Computed values

- triclinic CaGe2O5: r2SCAN+rVV10 pressure derivative of the average refractive index (dn/dP) -0.05 10⁻³ per GPa, maximum stress-optic coefficient 6.65 per TPa, maximum acousto-optic figure of merit M_2 for longitudinal waves 0.67 10⁻¹⁵ s³/kg, highest value of the Brillouin figure n⁷p²/(ρv) 11.6 10⁻⁹ m² s/kg